Calculated properties

Calculations on an ordered monolayer of the phosphonic acid C2H7O3P (R-PO(OH)2 → RPO3H* + ½ H2, R = ethyl) on bare Ni(111) (3.85 molecules per nm², 1 per cell) with r2SCAN+rVV10 on rev-vdW-DF2 geometries (remark: not checked against measurements; uncertain by about 0.2 μB) yield a FM slab spin moment difference, coated minus uncoated of 0.2 μB per molecule.
With r2SCAN+rVV10 on rev-vdW-DF2 geometries, we obtain for an ordered monolayer of the carboxylic acid C12H24O3 (R-COOH → RCOO* + ½ H2, R = 11-hydroxyundecyl) on bare Co(0001) (3.81 molecules per nm², 1 per cell) (remark: not checked against measurements; uncertain by about 0.2 μB) a FM slab spin moment difference, coated minus uncoated of 0.4 μB per molecule.